P4/nmm ZrSiSe(001) on P-4m2 CdZnTe2(100) [zincblende (110)] was studied in r2SCAN+rVV10 (remark: this method failed a lab check: work of separation), where its interfacial work of separation equals 0.24 J m⁻². Within r2SCAN+rVV10, cubic ZnSe (100) on top of tetragonal HfO2 (001) is found to have an interfacial work of separation of 0.44 J m⁻², a shortest interfacial contact distance of 2.04 angstrom and an interface dipole of 0.44 eV. Within r2SCAN+rVV10, hexagonal MoS2 (0001) on top of 4H SiC (0001)A is found to have an interfacial work of separation of 1.12 J m⁻², a shortest interfacial contact distance of 2.35 angstrom and an interface dipole of 1.21 eV. rock-salt TbAs (100) on top of cubic ZrN (100) was studied in r2SCAN+rVV10, where its interfacial work of separation equals 1.19 J m⁻², its shortest interfacial contact distance equals 2.84 angstrom and its work function difference (TbAs minus ZrN) equals 1.81 eV.